Ti6O (P-31m, No. 162), under uniaxial strain of +2% in the [11-20] direction
functional: DFT (PBEsol)
calculated band gap: 0.00 eV

ordered Hf0.5Zr0.5Mo (P4/mmm, No. 123)
functional: DFT (PBEsol)
remark: doubtful
resistivity from phonons at 300 K (in the basal plane): 32.71 μΩ cm
resistivity from phonons at 300 K (along c): 30.94 μΩ cm
electron-phonon coupling constant λ: 1.965
electrons' mean free path at 300 K: 1.613 nm